Calculated properties

| Compound | Space group | Theory | Result | experimental value |
|---|---|---|---|---|
| iron oxide (Fe2O3) | P-1 | DFT (r2SCAN) | magnetic moment per atom 0.00 Bohr magnetons per atom | Fe2O3 (γ): saturation moment per atom = 0.46 μB (0 K) |
| Mg2ThSe4 | Cccm | hybrid DFT (HSE06) | calculated min. direct gap 2.20 eV | - |